Within DFT-r2SCAN, Ti segregated at the Σ5 (210)[001] symmetric tilt grain boundary in fcc Rh (0.81 nm² per solute atom) (remark: not checked against measurements; the host has moments that may be an artifact) is found to have a free-surface segregation energy, ΔE_seg^FS, relative to substitutional solute in bulk Rh, for the lowest-energy site on either fracture surface (negative = segregation favored) of -0.30 eV.